crystal, symmetry, case, functional, BTE-calculated mean phonon thermal conductivity κ_ph at 600 K using the r²SCAN functional [W/m·K], "worst-direction phonon thermal conductivity k_ph at 600 K (Boltzmann transport, r2SCAN) [W/m·K]", ratio of largest to smallest principal lattice thermal conductivity at 600 K from the phonon Boltzmann equation at the r²SCAN level, average phonon linewidth-to-frequency ratio at 600 K from the Boltzmann transport equation with r2SCAN [%], r2SCAN BTE coherent share of κ_lat at 600 K [%]
lutetium carbide Lu4C3, #220, temperature: 600, Boltzmann equation in r2SCAN, 2.48, 2.48, 1.00, 3.7, 23